Computed values

* hexagonal LiInO2 (lithium indium oxide) in P-6m2, 4 GPa, relaxed from P3m1: MACE-MPA-0 (machine-learned potential) ΔH relative to P-6m2 0.000 meV per atom
* rhombohedral CoPt intermetallic in R-3m, under 4 GPa: EAM (force field) ΔH relative to P-6m2 -9.89 meV per atom
* rhombohedral LaY intermetallic in R3m, under 4 GPa: PET-MAD-S 1.6 (machine-learned potential) ΔH relative to P-6m2 8.01 meV per atom
* TaNbC2 in R-3m, at 5 GPa: r2SCAN meta-GGA (remark: doubtful: it includes the strain energy of another functional's geometry) ΔH relative to P-6m2 -186.6 meV per atom